First-principles data

We ran DFT-PBEsol on In2GaAl2N5 (R3m) and found that its average electron effective mass is 0.12 m₀.

When AgBiSTe (R3m, #160) is calculated with DFT-r2SCAN (remark: doubtful), the average electron effective mass is 0.23 m₀.

When Cs2Pb2O3 (R-3m) is calculated with DFT-HSE06, the average electron effective mass is 0.35 m₀.

When ZnBeSi₂As₄ (I-4, #82) is calculated with r²SCAN+rVV10 (remark: doubtful), the average electron effective mass is 0.31 m₀.

We ran DFT-r2SCAN on CdHg₃Zn₄Se₈ (P3m1, #156) (remark: doubtful: the gap is so narrow that the bands may be inverted) and found that its average electron effective mass is 0.04 m₀.

We ran SOGGA on Sr₃Se₂Te (P-3m1, #164) and found that its average electron effective mass is 0.35 m₀.

We ran DFT-HSE06 on Ca₂MgCrO₆ (I4/m, #87) and found that its average electron effective mass is 1.13 m₀.

When Ca₂OBrI (C2/m, #12) is calculated with AM05 (remark: doubtful), the average electron effective mass is 0.93 m₀.

We ran DFT-PBEsol on Ge5Si7 (P3m1) and found that its average electron effective mass is 0.27 m₀.

We ran MGGAC on CsRbS2 (Pmc21) and found that its average electron effective mass is 1.42 m₀.

When Mg₆S₅Te (Cm, #8) is calculated with vdW-DF2, the average electron effective mass is 0.25 m₀.

We ran DFT-r2SCAN on BaGa₂S₂Se₂ (Cccm, #66) and found that its average electron effective mass is 0.44 m₀.

We ran r²SCAN+SOC on Li₂BaCaAs₂ (P-3m1, #164) and found that its average electron effective mass is 0.46 m₀.

We ran DFT-r2SCAN on Li2H6S3O (Cm) and found that its average electron effective mass is 0.61 m₀.

When SiGe3S4Se4 (P1) is calculated with r²SCAN+D3(BJ), the average electron effective mass is 0.91 m₀.

We ran LAK on Ag₂InGaSeTe₃ (P1, #1) and found that its average electron effective mass is 0.09 m₀.